Calculated properties

r2SCAN+rVV10 with HSE06 band edges predicts that hexagonal C(0001)/cubic TbN(100) (remark: this method failed a lab check: a barrier's change between two metals on one substrate; 4f levels left out) has an n-type Schottky barrier of 0.459 eV and a p-type Schottky barrier of 0.270 eV.